First-principles data

We ran G0W0@ωB97X-D3(BJ)//ωB97X-D3(BJ) on gaseous SiOFBr (name: bromofluorooxosilicon) (remark: not checked against measurements) and found that its IE of occupied level 9, numbered from the top with degenerate levels merged is 26.0 eV, its IE of occupied level 10, numbered from the top with degenerate levels merged is 29.3 eV and its IE of occupied level 11, numbered from the top with degenerate levels merged is 38.8 eV.